First-principles data

Q: What does r²SCAN give for LaFeIrGe2 (I-4m2)?
A: The field gradient Vzz (Ir) is -0.54 ×10²¹ V/m², the field gradient's asymmetry (Ir) is 0.44, the quadrupole coupling size (Ir) is 10.7 MHz and the highest NQR line (Ir) is 5.53 MHz.